Simulation summary

CsAlP2TeS6 (C2); r2SCAN+rVV10; number of electrons in occupied 5p states per Cs atom: 6.0; cesium 5p band centre (filled states only, valence band top at zero): -7.69 eV; number of electrons in occupied 3p states per Al atom: 1.7; number of electrons in occupied 3p states per P atom: 2.9; number of electrons in occupied 5s states per Te atom: 1.8; tellurium 5s band centre (filled states only, valence band top at zero): -10.27 eV
Ba2 Bi1 Co1 O6 (I4/mmm, tetragonal); r2SCAN+U; number of electrons in occupied 3d states per Co atom: 6.8; cobalt 3d band centre (filled states only, valence band top at zero): -5.14 eV; number of electrons in occupied 2p states per O atom: 5.2; oxygen 2p band centre (filled states only, valence band top at zero): -2.30 eV
Cu4 In1 Y1 (F-43m, cubic); r2SCAN meta-GGA; number of electrons in occupied 4d states per Y atom: 2.4; occupied Y 4d band centre relative to EF: -3.06 eV; number of electrons in occupied 3d states per Cu atom: 9.7; occupied Cu 3d band centre relative to EF: -3.19 eV; number of electrons in occupied 5s states per In atom: 1.2; occupied In 5s band centre relative to EF: -6.29 eV
Na2Se·5H2O (Cmcm, orthorhombic); r2SCAN+rVV10; number of electrons in occupied 2p states per O atom: 5.0; oxygen 2p band centre (filled states only, valence band top at zero): -4.76 eV; number of electrons in occupied 1s states per H atom: 0.4; hydrogen 1s band centre (filled states only, valence band top at zero): -7.57 eV; number of electrons in occupied 4p states per Se atom: 5.1; selenium 4p band centre (filled states only, valence band top at zero): -0.26 eV